A gold-on-aluminum substitution in w-aluminum nitride (lowest-energy structure taken separately for each charge) was studied in DFT-HSE06 (remark: it may have changed its form; not checked against measurements), where its change in defect formation energy at -2% biaxial strain in the (001) plane for charge state 0 equals 234 meV.

BuOH adsorbed on hydroxylated anatase TiO2(001), with 4.7 terminal OH per nm² (intact molecule, surface coverage 0.78 nm^-2) was studied in r²SCAN+rVV10 (remark: not checked against measurements; the real surface's reconstruction is left out), where its adsorption energy E_ads (negative = exothermic) equals -1.02 eV.

Within r²SCAN+rVV10//rev-vdW-DF2, SiBr3 adsorbed on Si-terminated ZrSi2(021) (axes c < a < b) (remark: the same calculation in rev-vdW-DF2 missed its lab check) is found to have a formation energy referenced to gas-phase HBr, SiH4 and H2 of -3.73 eV.

An O atom (bonded to 4 Ga; to 3 Ga without the defect; 3.39 Å from the defect) at an O vacancy holding one H (charge +1; as H on metal; the missing O was bonded to 3 Ga; nearest metals Ga at 2.0 Å, Ga at 2.2 Å, Ga at 2.7 Å, Ga at 3.0 Å and Ga at 3.3 Å) in amorphous InGaO_x (In/Ga = 1/5) was studied in DFT-r2SCAN (remark: not checked against measurements; a learned potential made the glass; includes a lasting rearrangement of the glass; without the cell's charged background, about 0.2 eV higher per unit of positive charge; with the core hole its sign may differ), where its O 1s binding energy shift in the initial-state approximation, relative to the O mean in the pristine film equals 0.01 eV and its initial-state O 1s core-level binding energy shift relative to the same atom in the defect-free structure equals 0.30 eV.

gaseous GeBr⁺ (singlet, cation of: bromogermylidyne radical) was studied in ωB97X-D3(BJ), where its R_Ge–Br equals 2.190 Å.

Interstitial K in 3C-SiC (F-43m) was studied in DFT-HSE06 (remark: a lower state may be missing; this method missed its lab check on levels), where its 0–0 transition energy for hole capture starting from charge state 0 equals 2.04 eV, its E_rel (h⁺ capture at q = 0) equals 0.21 eV, its mean phonon energy ħω for hole capture at q = 0 equals 87 meV, its lower-bound estimate of the Huang–Rhys parameter S for hole trapping in charge state 0 equals 2.4, its ΔEb (classical, nonradiative hole capture, q = 0) equals 4.01 eV and its luminescence band maximum for radiative capture of a hole by the defect with charge 0 equals 1.83 eV.

Within TASK on r²SCAN+rVV10 geometries, a shorted capacitor of polar (Pca21) HfO2 (001) between Zr-ended ZrN(111) electrodes (8 cation planes thick, rock-salt ZrN strained to fit the film, abrupt single-domain model, polarization counted from cubic fluorite) (remark: not checked against measurements; the electrode is strained by up to 6.9%) is found to have an out-of-plane electric field in the film (negative when opposite to the polarization) of -3.9 MV/cm.

Within transition-state theory on rev-vdW-DF2//r²SCAN+rVV10, the reaction O-Mo(NtBu)2(NMe2)* + H2O → O-Mo(NtBu)(NHtBu)(NMe2)(OH)* (addition across a double bond; following O-H* + Mo(NtBu)2(NMe2)2 → O-Mo(NtBu)2(NMe2)* + HNMe2; the grafted Mo is bonded to one O of the surface) on α-cristobalite SiO2(101) terminated by 4.9 non-geminal single silanol groups per nm² (surface cell area 1.63 nm²) (remark: not checked against measurements) is found to have a log rate (base 10, s⁻¹ per free site) with the gas at 1 Torr as the initial state, at 100 °C of -7.6, a log rate (base 10, s⁻¹ per free site) with the gas at 1 Torr as the initial state, at 200 °C of -5.5, a log rate (base 10, s⁻¹ per free site) with the gas at 1 Torr as the initial state, at 300 °C of -4.2, a log rate (base 10, s⁻¹ per free site) with the gas at 1 Torr as the initial state, at 400 °C of -3.2 and a log10 of the surface reaction rate constant in s⁻¹, starting from the adsorbed state, at 100 °C of 0.0.

A vacancy of O next to interstitial H in rutile SnO2 (P42/mnm) (charge +1, C2v symmetry) was studied in HSE06 at r²SCAN's lattice (remark: the H fills the vacancy), where its ⟨d(H–Sn)⟩ over 3 Sn neighbors of the defect H equals 2.151 Å.

gaseous YCl2(NHMe) was studied in PBE0-D3(BJ), where its Y-Cl bond distance, center to ligand equals 2.464 Å, its Y-N bond distance, center to ligand equals 2.091 Å, its partial charge on the central Y from IAO population analysis equals 1.30 e and its QTAIM charge on the central Y equals 2.13 e.

Within LAK on r²SCAN geometries, an O atom (bonded to 3 In and 1 Zn at 2.10 to 2.49 Å) in amorphous mixed oxide of indium, gallium and zinc in the atomic proportions 3:1:2 (quenched sample no. 3, free of defects) (remark: such values missed their lab check; a learned potential made the glass) is found to have a ¹⁷O quadrupole coupling constant (C_Q) of 3.60 MHz.

wurtzite GaN with Be on 16.7% of the cation sites and Zr on 16.7% of the cation sites (stress-free, one quasi-random Ga32Be8Zr8N48 cell) was studied in DFT (LDA) (remark: not checked against measurements), where its stiffened longitudinal acoustic velocity along c equals 7.36 km s⁻¹.

Within DFT-r2SCAN, an O atom (neighbours Ga at 1.84 Å (which has 4 O), Ga at 1.84 Å (3 O), Zn at 2.09 Å (5 O); 2.59 Å from the defect) at an O vacancy (charge +1; the missing O was bonded to 1 In, 1 Ga and 2 Zn; nearest metals Ga at 1.6 Å, Zn at 1.8 Å, In at 2.6 Å, Zn at 2.8 Å and Ga at 3.4 Å) in amorphous mixed oxide of indium, gallium and zinc in the atomic proportions 1:3:2 (remark: a learned potential made the glass; this form is never the stable one in HSE06) is found to have a s-orbital spin population in the atom's PAW sphere of 0.004 electrons and a p-projected spin density integrated over the atomic PAW sphere of 0.058 electrons.

Within ωB97M-V//ωB97X-D3(BJ), the dissociation of NH2Cl into NHCl and H in the gas phase (remark: not checked against measurements) is found to have a bond dissociation energy (BDE) at 0 K of 3.88 eV.

An O atom (bonded to 3 In and 1 Zn; 2.73 Å from the defect) at interstitial H (charge -1; as H on metal; nearest metals Zn at 1.8 Å, In at 1.9 Å, Ga at 2.9 Å, Zn at 3.1 Å and In at 3.1 Å) in amorphous mixed oxide of indium, gallium and zinc in the atomic proportions 3:2:1 was studied in HSE06 on r²SCAN geometries (remark: such values missed their lab check; a learned potential made the glass; usually not the lowest form at this charge), where its ¹⁷O quadrupole coupling constant (C_Q) equals 3.68 MHz.

Se_Mo at the unstable stacking fault along the 1/2[11-1] slip path on (112) in cubic molybdenum (Im-3m) was studied in PBEsol on r²SCAN geometries (remark: not checked against measurements), where its ΔE_seg (site adjacent to the fault plane, nearest position, negative = segregation favored) equals -1.246 eV.

Within detailed balance with unit sticking on r²SCAN+rVV10//rev-vdW-DF2, Al(CH3)3 adsorbed on Ni(111) (remark: the same calculation in rev-vdW-DF2 missed its lab check on binding energies; some starts fell apart, so it may be short-lived) is found to have a log10 of the desorption rate constant in s⁻¹ at 200 °C of -0.1, a log10 of the desorption rate constant in s⁻¹ at 300 °C of 3.0 and a log10 of the desorption rate constant in s⁻¹ at 400 °C of 5.1.

Sr-substituted polar orthorhombic HfO2 with Sr on 6.25% of cation sites and 3.12% of the O sites vacant to compensate it ((111) film with εxx = εyy = 0% in the film plane, one quasirandom Hf30Sr2O62 supercell, monodomain, index 1 for the long axis, index 3 for the polarization direction relative to fluorite) was studied in r²SCAN+rVV10 (remark: not checked against measurements), where its elastic stiffness C11 equals 367 GPa, its elastic stiffness C22 equals 358 GPa, its elastic stiffness C33 equals 364 GPa, its elastic stiffness C23 equals 118 GPa, its elastic stiffness C13 equals 113 GPa and its elastic stiffness C12 equals 140 GPa.

Within DFT-HSE06, a Si dangling bond (backed by two Si and one O) near the interface of HfO2/SiO2 on Si(001) (0.6 Å into the Si from interface 1, the upper (001) face of Si against SiO2, total charge 0, reaction: Si• + H2 → Si-H + H) (remark: one path at one site in one model; the released atom ends up bonded, not free; this method missed its lab check) is found to have an Ea (forward) of 1.23 eV, a reverse reaction barrier of 0.73 eV and an energy of the final state relative to the initial state of 0.50 eV.

Within ωB97M-V//ωB97X-D3(BJ), gaseous B(SiCl3)Cl2 (name: dichloro(trichlorosilyl)borane) is found to have a B 2p contribution to the orbital occupied by the extra electron at the optimized anion geometry of 45 %, a Cl 3p contribution to the orbital occupied by the extra electron at the optimized anion geometry of 25 %, a Si 3p contribution to the orbital occupied by the extra electron at the optimized anion geometry of 10 %, a proportion of the added electron's orbital lying outside the occupied shells of the free atoms at the optimized anion geometry of 18 % and a r_rms of the extra electron's orbital in the relaxed anion of 1.9 Å.

Within r²SCAN on r²SCAN+rVV10 geometries, a Cl atom (in Cl2Si; bonded to Si; one of 2 alike) of reacted SiCl2 (inserted into a surface Si-Si bond) on (2×1)-reconstructed Si(100) surface with each dimer atom capped by one H (coverage = 0.85/nm2) (remark: other products may be lower) is found to have a Cl Bader charge (ground state) of -0.75 e, a final-state partial charge on Cl from Bader analysis, including the charge of the core hole of -0.03 e, an increase in the adsorbate's Bader electron population with the core hole (an overestimate of the charge transfer) of 0.59 and a range (max − min) of Cl 2p3/2 shifts over like atoms in the initial-state approximation of 0.18 eV.

An yttrium monovacancy in cubic yttria (charge +1, spin 1, on the Y site with 6 O at a mean 2.28 Å, about C1 symmetry, nucleus: O with 1 O at 1.32 Å and 2 Y at 2.58 to 2.62 Å, 3.84 Å from the atom with the most spin, mean of 2 alike) was studied in r²SCAN on HSE06 geometries (remark: the state is in doubt; in a test radical the isotropic part was over 25% off the all-electron value), where its a_iso(¹⁷O) equals -34.4 MHz and its anisotropic ¹⁷O hyperfine coupling constant b (A∥ = a + 2b) equals -41.0 MHz.

Within r²SCAN ΔSCF on HSE06 geometries, an O atom (bonded to 2 Si at 1.63 to 1.66 Å with an angle of 130°; 3.4 Å from the defect's centre; 0.8 Å into the amorphous SiO2 from the interface) at a Si dangling bond (backed by three Si) (charge 0; spin moment 1 μB; 0.9 Å into the Si from the interface) in a stack of SiO2-covered Si(001) (model #3) (remark: atoms' shifts narrowly missed their lab check; one small model of the interface; the mean of any spin-split line) is found to have an O 1s XPS peak shift toward higher binding energy from the average position inside the amorphous SiO2 before the defect is introduced of -1.12 eV.

The ligand transfer F* + In(CH3)3 → CH3* + InF(CH3)2, which hands CH3 to a top Hf atom (originally bonded to 5 F and 1 O) on a-HfO2 with 6.7 F/nm² (surface unit cell of 1.19 nm²) was studied in rev-vdW-DF2//r²SCAN+rVV10 (remark: not checked against measurements; one patch of a glass that a learned potential made; the surface is metastable, as it has a lower form), where its energy of adsorption before the reaction step (negative if bound) equals -0.83 eV, its energy of the adsorbed product state with respect to the separated reactants equals -0.27 eV and its energy change of reaction at infinite separation of reactants and products, using the lowest-energy form of the surface found equals 0.94 eV.